Simulation summary

Cl-terminated Si(100)-(2×1), one Cl per dimer atom, etch step (*Ge)SiCl3 → *GeCl + SiCl2(g) (SiCl2 leaving; once the site has reacted with 2 Cl2; Ge in place of three of the site's Si neighbours), surface unit cell of 1.18 nm² by r2SCAN+rVV10 (remark: includes the strain of a crowded layer) => ZPVE correction to the reaction energy to the isolated products -0.05 eV
low-cristobalite SiO₂(101) with 4.9 single silanol groups per square nanometre, reaction O-Mo(NMe2)3* → O-MoH(NMe2)2* + MeN=CH2 (β-hydride elimination; following O-H* + Mo(NMe2)4 → O-Mo(NMe2)3* + HNMe2; the grafted Mo is bonded to one O of the surface), surface cell area 1.63 nm² by r2SCAN+rVV10 (remark: a structure isn't fully relaxed) => zero-point correction to ΔE_rxn, to the separated products -0.18 eV
Ir(111) whose terrace holds 3.9 Br atoms per nm², etch step *IrBr2 + *Br → IrBr3(g) (the Ir is an adatom, and takes Br from the terrace), surface unit cell of 1.02 nm² by r2SCAN+rVV10 (remark: the open-shell product is less sure) => ZPVE correction to the reaction energy to the isolated products -0.02 eV
fluorosilicate glass (SiOF) with 7% F (modelled as Si36F8O68), reaction Si-O + HCl → Si-Cl + H-O of one molecule with one Si-O bond, at one 1.59 Å bond picked as typical, with the attacked Si bonded to 1 F and 3 O, and the leaving O to 2 Si at an angle of 153° to the bond by r2SCAN+rVV10 (remark: the glass is a bond-switching model; the attacked bond doesn't fully break) => zero-point energy correction to the reaction energy (relative to the free gas and the empty glass) 0.15 eV
amorphous Al3O3N, reaction Al-O + H2O → Al-OH + H-O of one molecule with one Al-O bond, at one 1.72 Å bond picked as typical, with the attacked Al bonded to 3 O and 1 N, and the leaving O to 3 Al at angles of 109° and 144° to the bond by r2SCAN+rVV10 (remark: a learned potential made the glass; other bonds change too; the attacked bond doesn't fully break; includes a lasting rearrangement of the glass) => zero-point energy correction to the reaction energy (relative to the free gas and the empty glass) 0.17 eV
OH-terminated α-Al₂O₃(0001) with a bridging-OH coverage of 15.3 per nm², reaction O-H* + (O)2AlCl* → (O)3Al* + HCl (later ligand exchange; following O-H* + AlCl3 → O-AlCl2* + HCl and then O-H* + O-AlCl2* → (O)2AlCl* + HCl; the grafted Al is bonded to two O and one OH of the surface), surface cell area 1.37 nm² by r2SCAN+rVV10 => zero-point correction to ΔE_rxn, to the separated products -0.16 eV
otherwise clean Si(001)-2×1, reaction H* + Cl* → HCl(g) (recombinative desorption) at neighbouring atoms of two dimers in one row (Si-H and Ge-Cl), 2.36 nm² cell by r2SCAN+rVV10 (remark: a state with two lone dangling bonds may have a lower, spin-polarized form) => zero-point correction to ΔE_rxn, to the separated products -0.08 eV
fluorinated bixbyite In₂O₃(111), F areal density 3.4 × 10¹⁴ cm⁻², ligand transfer F* + Sn(acac)2 → acac* + SnF(acac), which hands acac to a top In atom (originally bonded to 3 O and 3 F), surface unit cell of 1.78 nm² by r2SCAN+rVV10 (remark: the product has a lower form) => ΔE_ZPE for the reaction, from isolated reactants to isolated products 0.00 eV
Co(0001) with 4.8 Cl per nm² on its terrace, etch step *CoCl2 + *Cl → CoCl3(g) (the Co is an adatom, and takes Cl from the terrace), 0.84 nm² cell by r2SCAN+rVV10 (remark: the open-shell product is less sure) => ZPVE correction to the reaction energy to the isolated products -0.02 eV
W(110) whose terrace holds 5.3 Cl atoms per nm², etch step *WCl3 + *Cl → WCl4(g) (the W is an adatom, and takes Cl from the terrace), surface unit cell of 1.13 nm² by r2SCAN+rVV10 (remark: the open-shell product is less sure) => ZPVE correction to the reaction energy to the isolated products -0.05 eV
amorphous InGaZnO₄ with 6.9 OH/nm², reaction O-H* + O-Mg(C5H5)* → (O)2Mg* + CpH (later ligand exchange; following O-H* + MgCp2 → O-Mg(C5H5)* + CpH; the grafted Mg is bonded to one O and one OH of the surface), surface cell area 1.16 nm² by r2SCAN+rVV10 (remark: may be largely strain; one patch of a glass that a learned potential made) => zero-point correction to ΔE_rxn, to the separated products -0.04 eV
clean AlN(0001)-2×2 with Al adatoms, reaction Al(CH3)3(g) → Al(CH3)2* + CH3* (dissociative adsorption; Al(CH3)2 goes to the Al rest atom and CH3 to the Al adatom) at an adatom and the nearest rest atom (bare Al and bare Al), 1.00 nm² cell by r2SCAN+rVV10 => zero-point correction to the reaction energy (from the separated reactants to the product) -0.01 eV
fluorinated wurtzite ZnO(0001), with 5.6 bridging F per nm², etch step *ZnF + HCl(g) → *ZnF-Cl + H (on 1 F) (HCl splitting its H-Cl bond), at a site with one O that starts bonded to Zn at 1.94, Zn at 2.01, Zn at 2.04 and Zn at 2.05 Å, 1.08 nm² cell by r2SCAN+rVV10 (remark: the polar slab has an unscreened field) => zero-point vibrational energy (ZPVE) contribution to the reaction energy from isolated reactants to product 0.12 eV
otherwise H-covered 4H-SiC(000-1) with bilayer steps, reaction Cl* + H* → HCl(g) (recombinative desorption) at an atom of a step's edge and a top atom bonded to it (Si-Cl and C-H), 2.62 nm² cell by r2SCAN+rVV10 => zero-point correction to ΔE_rxn, to the separated products -0.16 eV
Rh(111) whose terrace holds 4.0 F atoms per nm², etch step *RhF3 + *F → RhF4(g) (the Rh is an adatom, and takes F from the terrace), surface unit cell of 0.99 nm² by r2SCAN+rVV10 (remark: r2SCAN+rVV10's magnetism here may be an artefact; the open-shell product is less sure) => ZPVE correction to the reaction energy to the isolated products 0.00 eV
Ru(0001) clean surface, reaction W(CO)5* → W(CO)4* + CO* (further dissociation; following W(CO)6 → W(CO)5* + CO*; the grafted W is bonded to four Ru of the surface), surface cell area 1.01 nm² by r2SCAN+rVV10 (remark: the initial surface has a lower form) => ZPE(final state) − ZPE(initial state) 0.00 eV